| Formula | Symmetry | Case | Method | Mean atomic volume [Å³/atom] |
|---|---|---|---|---|
| AuAg3 | Cmmm | - | revPBE | 19 |
| BaSrZr2O6 | P4/mmm | at 6 GPa | PBEsol | 14 |
| NaMnBi | P4/nmm | (110) biaxial strain, ε = +1.5% | PET-OMat-S (machine-learned potential) | 28 |
| HgZnS2 | R3m | - | Stillinger-Weber (force field) | 22 |
| HfZrSe4 | I-4m2 | uniaxially strained by -3% along [001] | PET-OMat-S+D3(BJ) (machine-learned potential) | 25 |
| MnNbS4 | Amm2 | - | rev-vdW-DF2 | 18 |
| La2ScAlO6 | P4/mmm | at p = 5 GPa | PBE | 12 |
| YSc2Ga2N5 | I4mm | - | LDA | 11 |